Calculations on α-gallium(III) oxide with r²SCAN (remark: doubtful: it includes the strain energy of another functional's geometry) yield a formation energy per atom of -2.1 eV/atom. In the lab, Ga2O3 (C2/m) shows a formation enthalpy of -2.257 eV/atom (298.15 K).
With PBE, we obtain for Ti3Fe4Al4 [Immm, #71] a formation energy per atom of -0.2 eV/atom.
Calculations on Mo4N3 [I4/mmm, #139] with PBEsol yield a formation energy per atom of -0.4 eV/atom.
Calculations on ordered Zr0.75Ti0.25O2 [Amm2, #38] with LDA (remark: doubtful: it includes the strain energy of another functional's geometry) yield a formation energy per atom of -3.7 eV/atom.
Calculations on NaBiPI [R3m, #160] with PBEsol yield a formation energy per atom of -0.5 eV/atom.
With PBE, we obtain for CdCrSeTe [R3m, #160] (remark: doubtful: it includes the strain energy of another functional's geometry) a formation energy per atom of -0.2 eV/atom.
Calculations on InAl2P3 [P3m1, #156] with PBE (remark: doubtful: it includes the strain energy of another functional's geometry) yield a formation energy per atom of 0.1 eV/atom.
Calculations on WCu [P4/mmm, #123] with PBEsol yield a formation energy per atom of 0.4 eV/atom.
With PET-MAD-S 1.6 (machine-learned potential), we obtain for TaNb3VN5 [R3m] a formation energy per atom of -1.1 eV/atom.
Calculations on Li2PbO2 [C2/c] with revPBE (remark: doubtful: it includes the strain energy of another functional's geometry) yield a formation energy per atom of -1.3 eV/atom.
Calculations on CsCl-type TiZn with SevenNet-0 (machine-learned potential) yield a formation energy per atom of -0.2 eV/atom.
Calculations on PbSiP2 [R3m, #160] with vdW-DF-C09 yield a formation energy per atom of 0.1 eV/atom.
Calculations on Nb3VO8 [Cmmm, #65] with PBE yield a formation energy per atom of -2.6 eV/atom.
Calculations on Nb2Mo2Se5Te3 [Pm, #6] with LDA (remark: doubtful: it includes the strain energy of another functional's geometry) yield a formation energy per atom of -0.6 eV/atom.
Calculations on ordered Si3.5Ge0.5C3 [R3m, #160] with LDA (remark: doubtful: it includes the strain energy of another functional's geometry) yield a formation energy per atom of -0.1 eV/atom.
Calculations on V2TaMoC4 [C2/m, #12] with PBEsol yield a formation energy per atom of -0.4 eV/atom.